Calculated properties

- YThSbTe (R3m, rhombohedral): r²SCAN volume per atom 30.9 Å³/atom
- alpha-WO₃ (P4/nmm, tetragonal): a calculation of effective masses (r2SCAN on HSE06's structure, without spin-orbit coupling) vertical energy spacing from the valence band edge to the next band below 0.44 eV, smallest vertical gap to the next band up among states near the conduction band edge 1.08 eV, smallest separation ΔE_min to the next band for near-edge hole states 0.35 eV
- Al₂SnTe₄ (R-3m, rhombohedral): GGA-PBEsol volume per atom 32.5 Å³/atom
- NaLiZn₂P₂ (P6₃mc, hexagonal): r2SCAN, of the electrons alone, at long wavelengths birefringence Δn 0.552, refractive index (RI) 2.827
- Mg₃Ti₂B₁₀ (P6/mmm, hexagonal): GGA-PBEsol resistivity of a square wire of width 8 nm at 300 K 16.3 uOhm cm
- NaRaF₃ (P4/mbm, tetragonal): r2SCAN+rVV10 magnetization M 0.00 Bohr magnetons per atom
- TaN (P-62m): r2SCAN, for the best-conducting or the mean polarisation interband onset energy (interband ε₂ = 1, best-conducting or average polarisation) 1.02 eV, lowest plasmon energy (best-conducting or mean polarization) 0.66 eV
- Li₁₅SnSb₂ (P-3m1, trigonal): r²SCAN magnetization M 0.00 Bohr magnetons per atom